Calculated properties

ωB97X-D3(BJ) predicts that gaseous P(SH)3 (name: tris(sulfanyl)phosphine) has a ZPE correction of 0.841 eV, a harmonic wavenumber of the lowest-frequency vibration of 135 cm^-1 and a largest harmonic wavenumber of 2736 cm^-1. ωB97X-D3(BJ) gives gaseous GeMe3Et⁺ (doublet, cation of: ethyltrimethylgermane) a ZPE correction of 4.721 eV.